At the r2SCAN level, zirconium diphosphide (ZrP<sub>2</sub>) (P4/nmm, no. 129) shows an imaginary dielectric function ε<sub>2</sub> (interband only) at 3 eV of 17 and an imaginary dielectric function ε<sub>2</sub> (interband only) at 5 eV of 15. According to r2SCAN, Ca<sub>2</sub>CuIr<sub>3</sub>Si<sub>4</sub> (P-4m2, no. 115) has an imaginary dielectric function ε<sub>2</sub> (interband only) at 3 eV of 8.7 and an imaginary dielectric function ε<sub>2</sub> (interband only) at 5 eV of 5.4. At the r2SCAN level, AgAl<sub>12</sub>Zn<sub>7</sub> (R-3, no. 148) shows an imaginary dielectric function ε<sub>2</sub> (interband only) at 0.5 eV of 322, an imaginary dielectric function ε<sub>2</sub> (interband only) at 0.75 eV of 183, an imaginary dielectric function ε<sub>2</sub> (interband only) at 1 eV of 100, an imaginary dielectric function ε<sub>2</sub> (interband only) at 1.25 eV of 60, an imaginary dielectric function ε<sub>2</sub> (interband only) at 1.5 eV of 39 and an imaginary dielectric function ε<sub>2</sub> (interband only) at 2 eV of 18. At the r2SCAN level, GaSn<sub>4</sub> (C2/m, no. 12) shows an imaginary dielectric function ε<sub>2</sub> (interband only) at 3 eV of 7.6 and an imaginary dielectric function ε<sub>2</sub> (interband only) at 5 eV of 1.9. At the r2SCAN level, AlCrFe<sub>2</sub> (P4mm, no. 99) shows an imaginary dielectric function ε<sub>2</sub> (interband only) at 3 eV of 16 and an imaginary dielectric function ε<sub>2</sub> (interband only) at 5 eV of 8.7. At the r2SCAN level, Pt<sub>2</sub>TaV<sub>5</sub> (P-4m2, no. 115) shows an imaginary dielectric function ε<sub>2</sub> (interband only) at 0.5 eV of 117, an imaginary dielectric function ε<sub>2</sub> (interband only) at 0.75 eV of 69, an imaginary dielectric function ε<sub>2</sub> (interband only) at 1 eV of 52, an imaginary dielectric function ε<sub>2</sub> (interband only) at 1.25 eV of 49, an imaginary dielectric function ε<sub>2</sub> (interband only) at 1.5 eV of 47 and an imaginary dielectric function ε<sub>2</sub> (interband only) at 2 eV of 37. At the r2SCAN level, Ir<sub>4</sub>LaSr (F-43m, no. 216) shows an imaginary dielectric function ε<sub>2</sub> (interband only) at 0.5 eV of 55, an imaginary dielectric function ε<sub>2</sub> (interband only) at 0.75 eV of 63, an imaginary dielectric function ε<sub>2</sub> (interband only) at 1 eV of 51, an imaginary dielectric function ε<sub>2</sub> (interband only) at 1.25 eV of 62, an imaginary dielectric function ε<sub>2</sub> (interband only) at 1.5 eV of 62 and an imaginary dielectric function ε<sub>2</sub> (interband only) at 2 eV of 31. At the r2SCAN level, AgCu<sub>3</sub> (I4/mmm, no. 139) shows an imaginary dielectric function ε<sub>2</sub> (interband only) at 3 eV of 6.0 and an imaginary dielectric function ε<sub>2</sub> (interband only) at 5 eV of 5.1.